Calculated properties

With r2SCAN meta-GGA, we obtain for the tetragonal Ti₂Zn₃ (001) surface (P4/m) a γ_surf of 1.8 J/m2. Calculations on the tetragonal NiIr₃ (112) surface (I4/mmm) with r2SCAN meta-GGA yield a γ_surf of 2.4 J/m2. Calculations on the (0001) surface of MgPt2Ga2 (P-3m1) with r2SCAN meta-GGA yield a γ_surf of 1.2 J/m2. With r²SCAN+rVV10, we obtain for the rhombohedral Mg₂Ni₃P (01-12) surface (R-3m) (no spin) a γ_surf of 1.7 J/m2. Calculations on the hexagonal LaMg₂ZnP₃ (20-21) surface (P6₃/mmc) with r2SCAN meta-GGA (remark: may be polar) yield a γ_surf of 0.9 J/m2. Calculations on the orthorhombic Th₂Al₃Si₄ (101) surface (Cmce) with r2SCAN meta-GGA yield a γ_surf of 1.0 J/m2. Calculations on the (10-10) surface of Ta8Ru (R-3) with r²SCAN+rVV10 yield a γ_surf of 3.0 J/m2. With r2SCAN meta-GGA, we obtain for the tetragonal NaMgSb (001) surface (P4/nmm) a γ_surf of 0.2 J/m2. Calculations on the (101) surface of Mg8HfPd40Sb7 (I4/mmm) with r2SCAN meta-GGA yield a γ_surf of 1.2 J/m2. With r²SCAN+rVV10, we obtain for the orthorhombic Ag₂PbGeSe₄ (010) surface (I222) a γ_surf of 0.3 J/m2. With r²SCAN+rVV10, we obtain for the (102) surface of MgCdZn2Te4 (I-42m) a γ_surf of 0.4 J/m2. Calculations on the (013) surface of Co2NiGe2 (Pmma) with r2SCAN meta-GGA yield a γ_surf of 1.6 J/m2. With r²SCAN+rVV10, we obtain for the monoclinic HgAu₂GeTe₃S (001) surface (Cm) a γ_surf of 0.2 J/m2. With r2SCAN meta-GGA, we obtain for the trigonal CaTi₂N₃ (10-13) surface (P-3m1) a γ_surf of 1.4 J/m2. Calculations on the tetragonal Nb₃Si₂ (221) surface (P4/mbm) with r2SCAN meta-GGA yield a γ_surf of 2.2 J/m2. Calculations on the cubic Co₇SnSi₁₆ (111) surface (Fm-3m) (no spin) with r2SCAN meta-GGA yield a γ_surf of 1.2 J/m2.